DFT results

formula, space group, theory, result
BaZn2Si2, I4/mmm, r²SCAN, interband ε2 at 0.5 eV 14; interband ε2 at 0.75 eV 9.8; interband ε2 at 1 eV 9.4; interband ε2 at 1.25 eV 12; interband ε2 at 1.5 eV 17; interband ε2 at 2 eV 21
orthorhombic SrCaZn10, Pmmm, r²SCAN, interband ε2 at 3 eV 13; interband ε2 at 5 eV 4.7
tetragonal Ca2TiPt3Ge4, P-4m2, r²SCAN, interband ε2 at 0.5 eV 64; interband ε2 at 0.75 eV 38; interband ε2 at 1 eV 26; interband ε2 at 1.25 eV 21; interband ε2 at 1.5 eV 18; interband ε2 at 2 eV 21
Ca2Pd4AuAs3, P-4m2, r²SCAN, interband ε2 at 0.5 eV 54; interband ε2 at 0.75 eV 32; interband ε2 at 1 eV 27; interband ε2 at 1.25 eV 21; interband ε2 at 1.5 eV 17; interband ε2 at 2 eV 11
hexagonal SrIrGa, P-6m2, r²SCAN, interband ε2 at 3 eV 10; interband ε2 at 5 eV 3.3
monoclinic Ti2Ni2Cu3, C2/m, r²SCAN, interband ε2 at 0.5 eV 35; interband ε2 at 0.75 eV 33; interband ε2 at 1 eV 20; interband ε2 at 1.25 eV 22; interband ε2 at 1.5 eV 24; interband ε2 at 2 eV 24
inverse perovskite Ba3PbO, -, r2SCAN+rVV10, interband ε2 at 3 eV 8.8; interband ε2 at 5 eV 4.1
rhombohedral Ca2Pt3Al, R-3m, r²SCAN, interband ε2 at 3 eV 8.2; interband ε2 at 5 eV 4.7
rhombohedral Cr2GaC, R-3m, r²SCAN, interband ε2 at 0.5 eV 34; interband ε2 at 0.75 eV 38; interband ε2 at 1 eV 35; interband ε2 at 1.25 eV 29; interband ε2 at 1.5 eV 34; interband ε2 at 2 eV 24
tetragonal Hf2Ir2Sn, P4/mbm, r²SCAN, interband ε2 at 3 eV 17; interband ε2 at 5 eV 14
orthorhombic NiCu2Zn2, Cmmm, r²SCAN, interband ε2 at 3 eV 11; interband ε2 at 5 eV 6.6
trigonal Co2PtTe6, P-31m, r2SCAN+rVV10, interband ε2 at 0.5 eV 20; interband ε2 at 0.75 eV 21; interband ε2 at 1 eV 21; interband ε2 at 1.25 eV 27; interband ε2 at 1.5 eV 24; interband ε2 at 2 eV 20
orthorhombic Ba3Cu2Ga9, Immm, r²SCAN, interband ε2 at 3 eV 13; interband ε2 at 5 eV 6.0
orthorhombic V3Au, Cmmm, r²SCAN, interband ε2 at 3 eV 22; interband ε2 at 5 eV 7.4
orthorhombic La3Cu3Zn, Cmcm, r²SCAN, interband ε2 at 0.5 eV 122; interband ε2 at 0.75 eV 76; interband ε2 at 1 eV 57; interband ε2 at 1.25 eV 41; interband ε2 at 1.5 eV 29; interband ε2 at 2 eV 17
cubic CoRhCuGe, F-43m, r²SCAN, interband ε2 at 3 eV 8.8; interband ε2 at 5 eV 8.8
TaFe4Ni, F-43m, r²SCAN, interband ε2 at 3 eV 14; interband ε2 at 5 eV 11
monoclinic Pd8SbTe2, C2/m, r²SCAN, interband ε2 at 3 eV 12; interband ε2 at 5 eV 5.7
tetragonal Y2Pt3AlSi4, P-4m2, r²SCAN, interband ε2 at 3 eV 14; interband ε2 at 5 eV 8.2
tetragonal BaIrGeBi, P4/nmm, r2SCAN+rVV10, interband ε2 at 0.5 eV 15; interband ε2 at 0.75 eV 6.1; interband ε2 at 1 eV 13; interband ε2 at 1.25 eV 14; interband ε2 at 1.5 eV 16; interband ε2 at 2 eV 11
cubic MnFeRuSi, F-43m, r²SCAN, interband ε2 at 0.5 eV 52; interband ε2 at 0.75 eV 47; interband ε2 at 1 eV 30; interband ε2 at 1.25 eV 21; interband ε2 at 1.5 eV 20; interband ε2 at 2 eV 23
tetragonal CoIrSi, P4/nmm, r²SCAN, interband ε2 at 3 eV 18; interband ε2 at 5 eV 9.6
tetragonal Ca2NiZn3Ga4, P-4m2, r²SCAN, interband ε2 at 0.5 eV 75; interband ε2 at 0.75 eV 39; interband ε2 at 1 eV 22; interband ε2 at 1.25 eV 17; interband ε2 at 1.5 eV 20; interband ε2 at 2 eV 14
V2WCr, P4/mmm, r²SCAN, interband ε2 at 0.5 eV 49; interband ε2 at 0.75 eV 35; interband ε2 at 1 eV 29; interband ε2 at 1.25 eV 29; interband ε2 at 1.5 eV 29; interband ε2 at 2 eV 31